Computed values

DFT-PBE predicts that Ga₄B₃P₇ (Cm) (uniaxial ε_[001] = +3%, ε_⊥ = 0) has a CBM effective mass of 0.33 m_e.

DFT-PBE gives Ca2InVO6 (P21/c) an a of 8.157 Å, a b of 5.384 Å, a unit-cell edge length c of 5.630 Å, a ρ_calc of 4.593 g/cm3, a mean nearest-neighbor separation of 2.016 Å and a β angle of the conventional unit cell of 90.54 °.